First-principles data

crystal, space group, case, method, remark, electron affinity [eV]
Al2Se5, C2/m, "two-dimensional (2D) nanosheet, 1L", DFT (LDA), -, 4.13
Hf3S2SeTe3, R3, "two-dimensional (2D) nanosheet, 2L", optB88-vdW, doubtful, 4.78
CaLa2ZrO6, R-3, "(10-10) surface, 6.9 Å film", DFT-r2SCAN, -, 1.71
TiNbO4, Pmma, "(100)-oriented surface, slab thickness = 5.8 Å", r2SCAN+D3(BJ), -, 3.94